Simulation summary

r²SCAN+SOC run on TaIr₅Al₄ (space group P4/mmm), neutral Al-on-Ir antisite defect (8-fold site), 40-atom cell, from the pure elements (remark: doubtful: it includes the strain energy of another functional's geometry) finished: defect formation energy = 2.45 eV
MS0 run on InGaSeTe (space group R3m), neutral missing In atom (next to 1 Ga and 3 Te), 32-atom cell, from the pure elements (remark: doubtful: it includes the strain energy of another functional's geometry) finished: defect formation energy = 2.23 eV